Computed values

Task: estimate the r²SCAN+rVV10 result for SrAg2Sn2Cl8 in Pnn2.
Answer: elastic shear modulus 5 GPa and modulus of elasticity in tension 14 GPa

Q: What does r²SCAN give for a (001)-oriented surface of La$_4$Ca$_7$Ge$_6$ in C2/m?
A: The E$_{surf}$ is 0.72 J/m^2.

Task: estimate the r²SCAN result for YSmGe$_2$ in Cmcm (remark: 4f levels left out).
Answer: calculated electronic band gap 0.00 eV

Q: What does r²SCAN give for a (110)-oriented surface of PtBeBr$_6$ in P$\bar{1}$?
A: The E$_{surf}$ is 0.05 J/m^2.

Task: estimate the r²SCAN+rVV10 result for PdSe$_2$O$_6$ in P2$_1$/c.
Answer: calculated electronic band gap 1.31 eV

Task: estimate the r²SCAN result for C4 Hf3 U1 in C2/m, no. 12.
Answer: formation energy from the elements -0.85 eV/atom

Task: estimate the r²SCAN result for chalcopyrite magnesium germanium arsenide.
Answer: donor level depth E$_C$ − E$_D$ (hydrogenic model) 10.3 meV, donor Bohr radius 57.9 angstrom and static dielectric constant for point-charge screening 12.1

Task: estimate the r²SCAN+rVV10 result for Mn$_2$PbO$_6$ in P$\bar{3}$1m.
Answer: cell volume per atom 10.6 A^3/atom

Q: What does r²SCAN+rVV10 give for NbSnS$_3$ in P$\bar{1}$?
A: The cell volume per atom is 22.3 A^3/atom.

Task: estimate the the study of doping limits (r²SCAN+rVV10, against HSE06's band edges) result for CsVN2 in Fd-3m.
Answer: CBM energy minus n-type Fermi-level pinning energy -1.15 eV

Q: What does HSE give for TiAlScO$_5$ in Pnma?
A: The formation energy from the elements is -3.33 eV/atom.

Q: What does r²SCAN give for AgTa2Se4 in Pmc21?
A: The cell volume per atom is 23.0 A^3/atom.

Q: What does HSE give for PbCaS$_2$ in Fd$\bar{3}$m (carriers: holes)?
A: The minimum effective mass of holes over all directions at the HSE06 level is 0.61 m_e, the HSE06-calculated hole mass m$_h$ along the highest-mass direction is 0.61 m_e, the assured m*$_{DOS}$,h (HSE06) is 1.42 m_e, the hole Fermi surface complexity factor (HSE06) is 3.5, the assured HSE06 complexity factor for holes is 3.5 and the min[E$_{VB1}$(k) − E$_{VB2}$(k)] for the top two valence bands near the VBM (HSE06) is 0.62 eV.

Q: What does r²SCAN give for Sn$_5$Rh$_2$MnRb$_3$O$_{16}$ in P$\bar{1}$ (remark: with most of the surface rearranged)?
A: The average surface energy γ$_{avg}$ of the Wulff particle is 0.59 J/m^2 and the flatness of the minimum-surface-energy crystal shape is 2.51.

Task: estimate the r²SCAN+rVV10 result for Ca$_4$TeS$_3$ in P2$_1$/m.
Answer: calculated electronic band gap 1.74 eV

Q: What does r²SCANh give for TiLi$_5$N$_3$ in Imm2?
A: The calculated electronic band gap is 3.83 eV.